LDA predicts that Ca3CdF8 (#221) has a mixing energy relative to CaF2 and CdF2 in the Fm-3m structure of -2.923 meV per atom.